Calculated properties

- ordered MoS0.25Se0.5Te1.25 (P3m1, trigonal), neutral Mo vacancy (site 1 of 4), supercell size: 36 atoms: PBEsol+DMFT max. long-lived d moment (PM state) 0.244 μB, maximum short-time (τ = 0) d-shell moment 1.801 μB
- BaCrS2 (P4/nmm), (100) surface, 11.4 Å film: PBEsol+DMFT max. long-lived d moment (PM state) 4.258 μB, maximum short-time (τ = 0) d-shell moment 4.347 μB
- LaIrRhSnP (P4/nmm, tetragonal): PBEsol+DMFT max. long-lived d moment (PM state) 0.028 μB, maximum short-time (τ = 0) d-shell moment 1.147 μB, m*/m_band 1.028
- wurtzite-derived zinc titanium nitride: PBEsol+DMFT max. long-lived d moment (PM state) 0.000 μB, maximum short-time (τ = 0) d-shell moment 1.314 μB
- Hf6VC7 (C2/m): PBEsol+DMFT max. long-lived d moment (PM state) 0.225 μB, maximum short-time (τ = 0) d-shell moment 1.744 μB
- MnFe4Pt4Ni (P4mm, tetragonal): PBEsol+DMFT (remark: not the ground state) max. long-lived d moment (PM state) 3.725 μB, maximum short-time (τ = 0) d-shell moment 3.855 μB
- (001)-oriented Ti2NbPt3 surface (Imma, orthorhombic), slab thickness = 5.9 Å: PBEsol+DMFT max. long-lived d moment (PM state) 0.327 μB, maximum short-time (τ = 0) d-shell moment 1.821 μB, m*/m_band 1.250
- A15 V3Pd: PBEsol+DMFT max. long-lived d moment (PM state) 0.388 μB, maximum short-time (τ = 0) d-shell moment 1.950 μB, m*/m_band 1.406
- NiAuTe4 (P2/m): PBEsol+DMFT max. long-lived d moment (PM state) 0.156 μB, maximum short-time (τ = 0) d-shell moment 1.029 μB
- Co2Al3 (I4/mmm), (101) surface, 8.6 Å film: PBEsol+DMFT max. long-lived d moment (PM state) 0.485 μB, maximum short-time (τ = 0) d-shell moment 1.417 μB, m*/m_band 1.657
- SrRuO3 (I4/mcm): PBEsol+DMFT max. long-lived d moment (PM state) 1.189 μB, maximum short-time (τ = 0) d-shell moment 1.841 μB
- WRuPdSi3 (Pmm2): PBEsol+DMFT max. long-lived d moment (PM state) 0.024 μB, maximum short-time (τ = 0) d-shell moment 1.441 μB, m*/m_band 1.018
- Fe5Al8 (I-43m), Cd substituting for Al (12-fold site), 1 in 16: PBEsol+DMFT max. long-lived d moment (PM state) 1.471 μB, maximum short-time (τ = 0) d-shell moment 2.131 μB
- Fe6GaSi (P4/mmm, tetragonal): PBEsol+DMFT max. long-lived d moment (PM state) 2.372 μB, maximum short-time (τ = 0) d-shell moment 2.637 μB
- BaRuO4 (P21/c): PBEsol+DMFT max. long-lived d moment (PM state) 1.279 μB, maximum short-time (τ = 0) d-shell moment 1.954 μB
- (110)-oriented Cr4Rh4Ni5 surface (I4/m, tetragonal), slab thickness = 6.5 Å: PBEsol+DMFT max. long-lived d moment (PM state) 3.956 μB, maximum short-time (τ = 0) d-shell moment 4.114 μB
- V3Mn4Ga (Pmmm), Hg substituting for Ga, 1 in 4: PBEsol+DMFT max. long-lived d moment (PM state) 1.418 μB, maximum short-time (τ = 0) d-shell moment 2.449 μB
- AuInCr4S8 (F-43m, cubic), neutral S vacancy (next to 3 Cr and 1 In), supercell size: 28 atoms: PBEsol+DMFT max. long-lived d moment (PM state) 3.215 μB, maximum short-time (τ = 0) d-shell moment 3.418 μB
- Li2TlMnBr6 (P-1, triclinic), neutral Br vacancy (site 3 of 3), supercell size: 30 atoms: PBEsol+DMFT max. long-lived d moment (PM state) 4.834 μB, maximum short-time (τ = 0) d-shell moment 4.850 μB
- (110)-oriented Ti4Fe5Al surface (P4/mmm, tetragonal), slab thickness = 4.1 Å: PBEsol+DMFT max. long-lived d moment (PM state) 1.091 μB, maximum short-time (τ = 0) d-shell moment 2.038 μB, m*/m_band 1.921
- Cs2NiPdC4N4Br2 (I4/mmm, tetragonal): PBEsol+DMFT max. long-lived d moment (PM state) 1.782 μB, maximum short-time (τ = 0) d-shell moment 1.858 μB
- (001)-oriented Ni5Si surface (Pmmn, orthorhombic), slab thickness = 9.8 Å: PBEsol+DMFT max. long-lived d moment (PM state) 0.397 μB, maximum short-time (τ = 0) d-shell moment 1.024 μB, m*/m_band 1.873
- Sc2CoSi2 (P4/mbm, tetragonal): PBEsol+DMFT max. long-lived d moment (PM state) 0.264 μB, maximum short-time (τ = 0) d-shell moment 1.418 μB, m*/m_band 1.215
- NiZnAs (F-43m): PBEsol+DMFT max. long-lived d moment (PM state) 0.042 μB, maximum short-time (τ = 0) d-shell moment 0.945 μB